Computed values

| Formula | Symmetry | Method | Result |
|---|---|---|---|
| hexagonal Sc$_{2}$O | P6$_{3}$mc, #186 | PBEsol | density of electronic states g(E) within roughly 0.2 eV on either side of the Fermi level 0.861 states/eV per atom |
| orthorhombic SrPdSiGe$_{2}$ | Fmm2, #42 | WC | theoretical band gap E$_{g}$ 0.00 eV |